Computed values

When the Y-Zr-Ni-Ga compound YZrNi₄Ga₂ (P6̄m2, no. 187) is calculated with vdW-DF3-opt2, the cell volume per atom is 15.1 Å³/atom.
When the yttrium scandium aluminum germanide Y₃ScAl₄Ge₄ (Cm, no. 8) is calculated with N12, the cell volume per atom is 19.0 Å³/atom.
When the strontium zinc sulfide Sr₄ZnS₅ (I4/mmm, no. 139) is calculated with hybrid DFT (HSE06), the cell volume per atom is 25.6 Å³/atom.
When the Al-Ru-Pd compound Al₂RuPd (Fm3̄m, no. 225) is calculated with optB88-vdW, the cell volume per atom is 14.1 Å³/atom.
We ran hybrid DFT (HSE06) on Ga₃InP₃Sb (P3m1, no. 156) (biaxially strained by +0.8% in the (112̄0) plane) and found that its cell volume per atom is 24.0 Å³/atom.
When the indium gallium aluminum phosphide In₂GaAlP₄ (Cm, no. 8) (biaxially strained by -3.6% in the (100) plane) is calculated with GFN1-xTB (tight binding), the cell volume per atom is 22.7 Å³/atom.
We ran PET-OMAD-S (machine-learned potential) on the Ta-Ti-W compound TaTiW₂ (Fm3̄m, no. 225) and found that its cell volume per atom is 16.1 Å³/atom.
When the barium magnesium copper phosphide BaMgCu₂P₂ (P3̄m1, no. 164) (biaxially strained by -0.5% in the (112̄0) plane) is calculated with hybrid DFT (HSE06), the cell volume per atom is 18.7 Å³/atom.